Simulation summary

compound	symmetry	case	theory	density of states N(E) averaged over approximately EF ± 0.4 eV [states/eV per atom]
trigonal Nb5TiC3B3	P3m1, trigonal	at p = 7.5 GPa	BLYP	0.347